Calculated properties

Crystal; Symmetry; System; Functional; Remark; Result
triclinic RbSnCl₂I; P-1, #2; (110) surface plane, 13.8 Å thick film; r2SCAN; -; ionization potential 6.31 eV
cubic ordered W₀.₃₇₅Mo₀.₆₂₅; Im-3m, #229; neutral C interstitial defect, tungsten-rich, 32 atoms/cell; r2SCAN; -; defect formation energy 1.78 eV
orthorhombic CuAlTiS₄; Imma, #74; neutral Ti interstitial, supercell size: 28 atoms, reference: pure elements; HSE06; doubtful: it includes the strain energy of another functional's geometry; defect formation energy -0.16 eV
AgCu; R-3m; (11-20) surface, 5.5 Å film; PBEsol; -; work function 4.36 eV
monoclinic K₂IrO₄; C2/m, #12; (001) surface plane, 11.6 Å thick film; LDA; -; density of states within about 0.2 eV of the Fermi level 0.679 states/eV per atom
orthorhombic Sr₃Al₂Ge₂; Immm, #71; (010) surface plane, 7.2 Å thick film; HSE06; doubtful: it includes the strain energy of another functional's geometry; surface energy 0.88 J/m²
monoclinic PtPd₃Se₈; C2/m, #12; neutral Pd-site vacancy (site 1 of 2), 36 atoms/cell; HSE06; -; density of states within about 0.4 eV of the Fermi level 0.258 states/eV per atom
orthorhombic ordered Mg₀.₅Zn₀.₅GaAlO₄; Imm2, #44; -; BLYP; -; calculated band gap 3.73 eV